Relaxed structures from a DFT study of the etch step *TaBr2 + *Br → TaBr3(g) (the Ta is an adatom, and takes Br from the terrace) on Ta(110) with 3.3 Br per nm² on its terrace

They can include metastable forms and reference structures, such as a clean host or a free molecule. Learned potentials proposed many of the starting structures, and made any amorphous part.

A slab (Br6Ta65), relaxed in r2SCAN+rVV10 with the first 32 atoms held:
71
Lattice="11.4097 0 0 -3.8032 10.7572 0 0 0 22.5" pbc="T T F"
Ta 0.951 1.345 6
Ta 3.803 1.345 6
Ta 6.656 1.345 6
Ta 9.508 1.345 6
Ta 0 4.034 6
Ta 2.852 4.034 6
Ta 5.705 4.034 6
Ta 8.557 4.034 6
Ta -0.951 6.723 6
Ta 1.902 6.723 6
Ta 4.754 6.723 6
Ta 7.606 6.723 6
Ta -1.902 9.412 6
Ta 0.951 9.412 6
Ta 3.803 9.412 6
Ta 6.656 9.412 6
Ta 0 0 8.329
Ta 2.852 0 8.329
Ta 5.705 0 8.329
Ta 8.557 0 8.329
Ta -0.951 2.689 8.329
Ta 1.902 2.689 8.329
Ta 4.754 2.689 8.329
Ta 7.606 2.689 8.329
Ta -1.902 5.379 8.329
Ta 0.951 5.379 8.329
Ta 3.803 5.379 8.329
Ta 6.656 5.379 8.329
Ta -2.852 8.068 8.329
Ta 0 8.068 8.329
Ta 2.852 8.068 8.329
Ta 5.705 8.068 8.329
Ta 0.971 1.346 10.639
Ta 6.659 1.335 10.595
Ta 2.817 3.972 10.583
Ta 5.715 4.025 10.637
Ta -0.953 6.728 10.594
Ta 7.617 6.722 10.639
Ta 1.881 6.755 10.618
Ta 4.781 6.761 10.581
Ta -1.897 9.423 10.642
Ta 3.816 1.342 10.668
Ta 9.507 1.358 10.698
Ta -0.009 4.04 10.693
Ta 8.579 4.031 10.686
Ta 0.948 9.421 10.68
Ta 3.767 9.4 10.679
Ta 6.658 9.404 10.677
Ta 3.74 5.34 12.63
Ta 2.867 0.012 12.925
Ta 8.516 0.02 12.93
Ta 5.76 0.104 12.906
Ta 1.95 2.611 12.926
Ta 7.538 2.605 12.851
Ta 6.655 5.419 12.944
Ta -1.823 5.488 12.907
Ta -0.063 8.003 12.918
Ta 5.712 7.963 12.94
Ta 8.523 8.088 12.851
Ta -3.687 10.752 12.915
Ta 0.933 5.455 12.973
Ta 2.797 8.023 13.032
Ta 4.719 2.737 13.119
Ta 10.441 2.702 13.066
Br 8.417 4.114 14.876
Ta 4.691 5.699 14.874
Br 0.888 9.49 14.923
Br 10.069 0.775 15.023
Br 0.711 3.74 15.03
Br 4.43 8.235 15.36
Br 4.717 3.323 15.822

A slab (Br6Ta65), relaxed in r2SCAN+rVV10 with the first 32 atoms held:
71
Lattice="11.4097 0 0 -3.8032 10.7572 0 0 0 22.5" pbc="T T F"
Ta 0.951 1.345 6
Ta 3.803 1.345 6
Ta 6.656 1.345 6
Ta 9.508 1.345 6
Ta 0 4.034 6
Ta 2.852 4.034 6
Ta 5.705 4.034 6
Ta 8.557 4.034 6
Ta -0.951 6.723 6
Ta 1.902 6.723 6
Ta 4.754 6.723 6
Ta 7.606 6.723 6
Ta -1.902 9.412 6
Ta 0.951 9.412 6
Ta 3.803 9.412 6
Ta 6.656 9.412 6
Ta 0 0 8.329
Ta 2.852 0 8.329
Ta 5.705 0 8.329
Ta 8.557 0 8.329
Ta -0.951 2.689 8.329
Ta 1.902 2.689 8.329
Ta 4.754 2.689 8.329
Ta 7.606 2.689 8.329
Ta -1.902 5.379 8.329
Ta 0.951 5.379 8.329
Ta 3.803 5.379 8.329
Ta 6.656 5.379 8.329
Ta -2.852 8.068 8.329
Ta 0 8.068 8.329
Ta 2.852 8.068 8.329
Ta 5.705 8.068 8.329
Ta 0.954 1.345 10.63
Ta 3.826 1.347 10.607
Ta 6.667 1.342 10.631
Ta 2.847 4.029 10.576
Ta -0.011 4.053 10.617
Ta -0.952 6.736 10.636
Ta 4.755 6.725 10.612
Ta 7.599 6.708 10.612
Ta 3.794 9.402 10.616
Ta 9.508 1.363 10.695
Ta 5.698 4.018 10.659
Ta 8.552 4.031 10.695
Ta 1.893 6.709 10.654
Ta -1.884 9.418 10.688
Ta 0.95 9.403 10.701
Ta 6.666 9.425 10.658
Ta 1.887 2.68 12.81
Ta 3.829 5.411 12.821
Ta 2.932 0.094 12.911
Ta -0.898 2.774 12.94
Ta 6.65 5.392 12.9
Ta -1.92 5.48 12.949
Ta 5.677 8.027 12.858
Ta 8.477 8.039 12.891
Ta 2.866 8.055 12.9
Ta 4.764 10.679 12.902
Ta 0.038 0.038 12.966
Ta 5.81 0.005 12.962
Ta 7.585 2.593 12.955
Ta 0.913 5.354 13.048
Ta -0.084 8.028 12.985
Ta 4.738 2.636 13.053
Ta 2.84 4.03 14.907
Br -2.158 9.6 14.923
Br 9.851 1.091 14.954
Br 8.11 4.33 14.979
Br 1.447 9.058 15
Br 4.781 2.639 15.794
Br 0.884 5.396 15.796

A slab (Br6Ta65), relaxed in r2SCAN+rVV10 with the first 32 atoms held:
71
Lattice="11.4097 0 0 -3.8032 10.7572 0 0 0 22.5" pbc="T T F"
Ta 0.951 1.345 6
Ta 3.803 1.345 6
Ta 6.656 1.345 6
Ta 9.508 1.345 6
Ta 0 4.034 6
Ta 2.852 4.034 6
Ta 5.705 4.034 6
Ta 8.557 4.034 6
Ta -0.951 6.723 6
Ta 1.902 6.723 6
Ta 4.754 6.723 6
Ta 7.606 6.723 6
Ta -1.902 9.412 6
Ta 0.951 9.412 6
Ta 3.803 9.412 6
Ta 6.656 9.412 6
Ta 0 0 8.329
Ta 2.852 0 8.329
Ta 5.705 0 8.329
Ta 8.557 0 8.329
Ta -0.951 2.689 8.329
Ta 1.902 2.689 8.329
Ta 4.754 2.689 8.329
Ta 7.606 2.689 8.329
Ta -1.902 5.379 8.329
Ta 0.951 5.379 8.329
Ta 3.803 5.379 8.329
Ta 6.656 5.379 8.329
Ta -2.852 8.068 8.329
Ta 0 8.068 8.329
Ta 2.852 8.068 8.329
Ta 5.705 8.068 8.329
Ta 0.969 1.342 10.606
Ta 6.659 1.339 10.595
Ta -0.01 4.03 10.639
Ta 2.852 4.034 10.587
Ta 5.715 4.038 10.64
Ta -0.955 6.728 10.596
Ta 4.735 6.727 10.605
Ta -1.885 9.421 10.634
Ta 3.787 9.405 10.634
Ta 3.817 1.348 10.656
Ta 9.521 1.362 10.707
Ta 8.558 4.034 10.67
Ta 1.888 6.719 10.656
Ta 7.593 6.706 10.706
Ta 0.95 9.412 10.675
Ta 6.656 9.412 10.676
Ta 1.895 2.635 12.829
Ta 3.811 5.433 12.827
Ta 0.138 0.044 12.895
Ta 5.816 0.067 12.917
Ta 7.561 2.601 12.865
Ta -1.855 5.467 12.866
Ta -0.112 7.999 12.919
Ta 5.567 8.023 12.896
Ta -2.841 8.132 12.94
Ta 2.818 8.121 12.914
Ta -0.914 10.704 12.911
Ta 4.744 10.692 12.942
Ta -0.928 2.75 13.016
Ta 6.634 5.313 13.016
Ta 4.771 2.733 13.057
Ta 0.934 5.333 13.055
Ta 2.853 4.038 14.913
Br 8.558 4.033 14.903
Br 0.954 9.41 14.926
Br 10.059 0.775 14.99
Br 7.058 7.292 14.988
Br 4.789 2.641 15.805
Br 0.918 5.435 15.804

A slab (Br3Ta64), relaxed in r2SCAN+rVV10 with the first 32 atoms held:
67
Lattice="11.4097 0 0 -3.8032 10.7572 0 0 0 22.5" pbc="T T F"
Ta 0.951 1.345 6
Ta 3.803 1.345 6
Ta 6.656 1.345 6
Ta 9.508 1.345 6
Ta 0 4.034 6
Ta 2.852 4.034 6
Ta 5.705 4.034 6
Ta 8.557 4.034 6
Ta -0.951 6.723 6
Ta 1.902 6.723 6
Ta 4.754 6.723 6
Ta 7.606 6.723 6
Ta -1.902 9.412 6
Ta 0.951 9.412 6
Ta 3.803 9.412 6
Ta 6.656 9.412 6
Ta 0 0 8.329
Ta 2.852 0 8.329
Ta 5.705 0 8.329
Ta 8.557 0 8.329
Ta -0.951 2.689 8.329
Ta 1.902 2.689 8.329
Ta 4.754 2.689 8.329
Ta 7.606 2.689 8.329
Ta -1.902 5.379 8.329
Ta 0.951 5.379 8.329
Ta 3.803 5.379 8.329
Ta 6.656 5.379 8.329
Ta -2.852 8.068 8.329
Ta 0 8.068 8.329
Ta 2.852 8.068 8.329
Ta 5.705 8.068 8.329
Ta 0.958 1.343 10.633
Ta 3.801 1.339 10.649
Ta 9.518 1.347 10.646
Ta 6.661 1.354 10.593
Ta 0.013 4.027 10.632
Ta 2.855 4.034 10.641
Ta 5.701 4.024 10.615
Ta -0.965 6.712 10.613
Ta 1.898 6.731 10.648
Ta 4.75 6.723 10.647
Ta -1.887 9.426 10.623
Ta 3.793 9.414 10.644
Ta 8.56 4.042 10.715
Ta 7.601 6.716 10.692
Ta 0.951 9.415 10.683
Ta 6.652 9.409 10.666
Ta 0.975 5.346 12.848
Ta 4.773 10.72 12.841
Ta 0.021 0.037 12.877
Ta 5.773 0.132 12.914
Ta 7.539 2.63 12.947
Ta -0.869 2.672 12.901
Ta 1.906 2.656 12.886
Ta 4.742 2.71 12.871
Ta 6.558 5.3 12.912
Ta 3.79 5.407 12.874
Ta -0.066 7.956 12.922
Ta 2.87 8.081 12.914
Ta 5.64 8.058 12.921
Ta -2.795 8.152 12.909
Ta -0.968 10.746 12.907
Ta -1.827 5.441 12.976
Br 7.32 6.925 14.904
Br 1.014 9.388 14.884
Br 9.028 3.643 14.953

A slab (Br6Ta65), relaxed in r2SCAN+rVV10 with the first 32 atoms held:
71
Lattice="11.4097 0 0 -3.8032 10.7572 0 0 0 22.5" pbc="T T F"
Ta 0.951 1.345 6
Ta 3.803 1.345 6
Ta 6.656 1.345 6
Ta 9.508 1.345 6
Ta 0 4.034 6
Ta 2.852 4.034 6
Ta 5.705 4.034 6
Ta 8.557 4.034 6
Ta -0.951 6.723 6
Ta 1.902 6.723 6
Ta 4.754 6.723 6
Ta 7.606 6.723 6
Ta -1.902 9.412 6
Ta 0.951 9.412 6
Ta 3.803 9.412 6
Ta 6.656 9.412 6
Ta 0 0 8.329
Ta 2.852 0 8.329
Ta 5.705 0 8.329
Ta 8.557 0 8.329
Ta -0.951 2.689 8.329
Ta 1.902 2.689 8.329
Ta 4.754 2.689 8.329
Ta 7.606 2.689 8.329
Ta -1.902 5.379 8.329
Ta 0.951 5.379 8.329
Ta 3.803 5.379 8.329
Ta 6.656 5.379 8.329
Ta -2.852 8.068 8.329
Ta 0 8.068 8.329
Ta 2.852 8.068 8.329
Ta 5.705 8.068 8.329
Ta 9.518 1.344 10.635
Ta 3.802 1.35 10.641
Ta 0.004 4.025 10.635
Ta 2.865 4.046 10.621
Ta 5.713 4.024 10.623
Ta 8.569 4.026 10.612
Ta 4.754 6.723 10.611
Ta 7.619 6.719 10.624
Ta -1.907 9.412 10.641
Ta 0.955 9.409 10.617
Ta 6.649 9.397 10.621
Ta 0.952 1.344 10.664
Ta 6.671 1.347 10.695
Ta -0.948 6.708 10.695
Ta 1.883 6.739 10.674
Ta 3.782 9.424 10.675
Ta 2.836 0.013 12.865
Ta 8.579 0.052 12.903
Ta -0.918 2.665 12.906
Ta 4.755 2.719 12.899
Ta 7.759 2.711 12.949
Ta 1.982 2.765 12.92
Ta 9.538 5.228 12.948
Ta 0.909 5.342 12.903
Ta 3.813 5.303 12.891
Ta 6.664 5.372 12.946
Ta 5.78 8.084 12.892
Ta 8.53 8.056 12.9
Ta -0.007 8.197 12.934
Ta 1.778 10.72 12.933
Ta 7.562 10.655 12.92
Ta 2.774 8.122 13.001
Br 1.084 1.25 14.912
Br 6.34 1.585 14.94
Ta 5.079 6.494 14.946
Br -1.285 6.939 14.942
Br 2.372 6.313 15.094
Br 4.345 9.106 15.093
Br 7.01 5.13 15.761

A slab (Br6Ta65), relaxed in r2SCAN+rVV10 with the first 32 atoms held:
71
Lattice="11.4097 0 0 -3.8032 10.7572 0 0 0 22.5" pbc="T T F"
Ta 0.951 1.345 6
Ta 3.803 1.345 6
Ta 6.656 1.345 6
Ta 9.508 1.345 6
Ta 0 4.034 6
Ta 2.852 4.034 6
Ta 5.705 4.034 6
Ta 8.557 4.034 6
Ta -0.951 6.723 6
Ta 1.902 6.723 6
Ta 4.754 6.723 6
Ta 7.606 6.723 6
Ta -1.902 9.412 6
Ta 0.951 9.412 6
Ta 3.803 9.412 6
Ta 6.656 9.412 6
Ta 0 0 8.329
Ta 2.852 0 8.329
Ta 5.705 0 8.329
Ta 8.557 0 8.329
Ta -0.951 2.689 8.329
Ta 1.902 2.689 8.329
Ta 4.754 2.689 8.329
Ta 7.606 2.689 8.329
Ta -1.902 5.379 8.329
Ta 0.951 5.379 8.329
Ta 3.803 5.379 8.329
Ta 6.656 5.379 8.329
Ta -2.852 8.068 8.329
Ta 0 8.068 8.329
Ta 2.852 8.068 8.329
Ta 5.705 8.068 8.329
Ta 0.954 1.339 10.632
Ta 6.657 1.343 10.632
Ta -0.01 4.029 10.6
Ta 2.857 4.032 10.639
Ta 5.71 4.027 10.613
Ta 8.554 4.028 10.646
Ta -0.928 6.716 10.631
Ta 4.768 6.721 10.601
Ta 7.632 6.714 10.619
Ta 3.804 1.347 10.677
Ta 9.507 1.348 10.695
Ta 1.903 6.732 10.677
Ta -1.899 9.399 10.675
Ta 0.957 9.401 10.655
Ta 3.789 9.414 10.657
Ta 6.664 9.396 10.652
Ta 5.68 0.025 12.813
Ta -1.828 5.352 12.83
Ta -3.778 10.751 12.794
Ta 7.603 2.631 12.929
Ta 1.879 2.679 12.897
Ta -0.87 2.764 12.946
Ta 0.893 5.314 12.899
Ta 3.836 5.327 12.856
Ta 5.788 8.048 12.908
Ta 0.007 8.071 12.938
Ta 4.81 2.763 12.962
Ta 6.694 5.341 12.956
Ta 8.533 7.99 12.964
Ta 2.824 8.121 13.005
Ta -0.978 10.748 13.037
Ta 4.683 10.738 12.997
Ta 5.087 6.41 14.936
Br 3.429 1.739 15.009
Br 9.223 1.685 14.996
Br 2.283 6.284 15.035
Br -1.504 9 15.049
Br 4.377 8.99 15.172
Br 6.991 4.961 15.745

A slab (Br6Ta65), relaxed in r2SCAN+rVV10 with the first 32 atoms held:
71
Lattice="11.4097 0 0 -3.8032 10.7572 0 0 0 22.5" pbc="T T F"
Ta 0.951 1.345 6
Ta 3.803 1.345 6
Ta 6.656 1.345 6
Ta 9.508 1.345 6
Ta 0 4.034 6
Ta 2.852 4.034 6
Ta 5.705 4.034 6
Ta 8.557 4.034 6
Ta -0.951 6.723 6
Ta 1.902 6.723 6
Ta 4.754 6.723 6
Ta 7.606 6.723 6
Ta -1.902 9.412 6
Ta 0.951 9.412 6
Ta 3.803 9.412 6
Ta 6.656 9.412 6
Ta 0 0 8.329
Ta 2.852 0 8.329
Ta 5.705 0 8.329
Ta 8.557 0 8.329
Ta -0.951 2.689 8.329
Ta 1.902 2.689 8.329
Ta 4.754 2.689 8.329
Ta 7.606 2.689 8.329
Ta -1.902 5.379 8.329
Ta 0.951 5.379 8.329
Ta 3.803 5.379 8.329
Ta 6.656 5.379 8.329
Ta -2.852 8.068 8.329
Ta 0 8.068 8.329
Ta 2.852 8.068 8.329
Ta 5.705 8.068 8.329
Ta 0.953 1.348 10.644
Ta 9.497 1.334 10.6
Ta 3.81 1.358 10.609
Ta 8.586 4.04 10.631
Ta 1.909 6.745 10.637
Ta 4.758 6.71 10.605
Ta 7.615 6.716 10.587
Ta 0.939 9.399 10.631
Ta 6.667 9.402 10.642
Ta 6.664 1.336 10.669
Ta 0 4.036 10.671
Ta 2.854 4.042 10.659
Ta 5.711 4.007 10.66
Ta -0.942 6.716 10.664
Ta -1.898 9.411 10.671
Ta 3.784 9.425 10.698
Ta 2.887 0.121 12.909
Ta 8.635 0.064 12.937
Ta 10.422 2.549 12.911
Ta 1.932 2.689 12.903
Ta 4.703 2.656 12.942
Ta 7.718 2.683 12.894
Ta -1.835 5.339 12.927
Ta 3.853 5.29 12.911
Ta 6.724 5.397 12.936
Ta 0.947 5.518 12.944
Ta 8.503 7.938 12.92
Ta -0.037 8.117 12.915
Ta 5.768 8.063 12.864
Ta -3.793 10.737 12.879
Ta 1.816 10.702 12.899
Ta 2.765 8.078 13.015
Br 6.355 1.599 14.934
Br -0.028 3.952 14.915
Ta 5.174 6.494 14.941
Br -1.978 9.456 14.895
Br 4.378 9.145 15.063
Br 2.525 6.317 15.182
Br 7.171 5.172 15.728
